{"formula": "trigonal OsLaCaO6", "sg": "P312, trigonal", "xc": "DFT-r2SCAN", "average volume per atom [Å³ per atom]": 15}